DFT results

Q: What does r2SCAN give for Al4BP5 [I-4m2]?
A: The volumetric mass density is 2.431 g cm⁻³, the average nearest-neighbor distance ⟨dNN⟩ is 2.280 Å, the unit-cell edge length a is 3.715 Å, the cell parameter along the c axis is 27.09 Å and the mean distance between the aluminum site and the 4 closest atoms is 2.341 Å.

Task: estimate the PET-OMat-S+D3(BJ) (machine-learned potential) result for hcp Ar [P63/mmc] (at 8 GPa) (remark: without LO-TO splitting).
Answer: highest phonon wavenumber at q = 0 (without LO–TO splitting) 198 cm⁻¹